First-principles data

Nd2Zr2O7 (Fd-3m), temperature: 300; DFT (r2SCAN); lattice thermal conductivity in its best direction at 300 K by the Boltzmann equation in r2SCAN 1.76 W/(m K); mean lattice thermal conductivity with one isotope of each element at 300 K by the Boltzmann equation in r2SCAN 1.76 W/(m K); share of the heat-carrying phonons' scattering that is by four-phonon collisions at 300 K by the Boltzmann equation in r2SCAN 15.0 %; free path beyond which half of the heat is carried at 300 K by the Boltzmann equation in r2SCAN 26.2 nm; lattice thermal conductivity along a at 300 K by the Boltzmann equation in r2SCAN 1.76 W/(m K); lattice thermal conductivity along b at 300 K by the Boltzmann equation in r2SCAN 1.76 W/(m K) [observed: thermal conductivity 1.6 W/(m K)]